Q: What does r2SCAN meta-GGA give for an In atom (with a share of the trapped electrons; neighbours O at 2.16, 2.23, 2.28 and 2.42 Å; nearest metal In at 2.86 Å; 3.99 Å from the defect) at interstitial H (charge -1; as a hydroxyl; nearest metals Zn at 2.5 Å, Zn at 2.5 Å, In at 2.6 Å, Ga at 2.7 Å and Ga at 2.9 Å) in a-InGaZnO4 at a low density of 5.53 g/cm³ (remark: not checked against measurements; a learned potential made the glass; metals trap two of the electrons, and in HSE06 such forms are almost never as stable as charge +1; without the cell's charged background, about 0.2 eV higher per unit of positive charge; with the core hole its sign may differ)?
A: The ΔEB(In 1s, initial state) with respect to the pristine-film In average is 0.64 eV and the initial-state In 1s core-level binding energy shift relative to the same atom in the defect-free structure is 0.24 eV.